First-principles data

Within r²SCAN on HSE06 geometries, Ga on N's site in wurtzite GaN [P63mc] (charge +1, spin 3/2, about C3v symmetry, nucleus: N with 4 Ga at 1.92 to 1.95 Å, 3.23 Å from the atom with the most spin, mean of 3 alike) (remark: in a test radical the isotropic part was over 25% off the all-electron value) is found to have an isotropic ¹⁴N hfcc of 6.31 MHz and a nitrogen-14 anisotropic hyperfine parameter (A∥ − a)/2 of 1.48 MHz.

Within r²SCAN on HSE06 geometries, Ge on Si's site next to O on N's site in β-Si3N4 [P63/m] (charge 0, spin 1/2, on the N site with 3 Si at a mean 1.73 Å, about Cs symmetry, nucleus: N with 2 Si at 1.72 Å and 1 Ge at 1.86 Å, 1.86 Å from the atom with the most spin, mean of 2 alike) (remark: this charge is never the stable one; in a test radical the isotropic part was over 25% off the all-electron value) is found to have an isotropic ¹⁴N hfcc of 15.8 MHz and a nitrogen-14 anisotropic hyperfine parameter (A∥ − a)/2 of 4.61 MHz.

Within r²SCAN on HSE06 geometries, V_N in wurtzite aluminum nitride (charge 0, spin 1/2, about Cs symmetry, nucleus: N with 4 Al at 1.88 to 1.89 Å, 1.88 Å from the atom with the most spin) (remark: in a test radical the isotropic part was over 25% off the all-electron value) is found to have an isotropic ¹⁴N hfcc of 27.3 MHz and a nitrogen-14 anisotropic hyperfine parameter (A∥ − a)/2 of 2.79 MHz.

Within PBEsol on HSE06 geometries, Fe_Si in Si2N2O (disilicon dinitride oxide) [Cmc21] (charge -1, spin 5/2, about C1 symmetry, nucleus: N with 2 Si at 1.67 to 1.68 Å and 1 Fe at 1.91 Å, 1.91 Å from the atom with the most spin) is found to have an isotropic ¹⁴N hfcc of 5.06 MHz, a nitrogen-14 anisotropic hyperfine parameter (A∥ − a)/2 of 0.76 MHz, a CQ(¹⁴N) of -1.09 MHz and a N↑ − N↓ in the atom's Voronoi cell of 0.212 electrons.

Within r²SCAN on HSE06 geometries, a H_i-V_B pair in h-boron nitride (at the measured lattice, charge 0, spin 1, about C2v symmetry, nucleus: N with 3 B at 1.44 to 1.45 Å, 2.36 Å from the atom with the most spin, mean of 2 alike, the higher in isotropic coupling's size of 2 such) (remark: in a test radical the isotropic part was over 25% off the all-electron value) is found to have an isotropic ¹⁴N hfcc of 7.51 MHz and a nitrogen-14 anisotropic hyperfine parameter (A∥ − a)/2 of 1.67 MHz.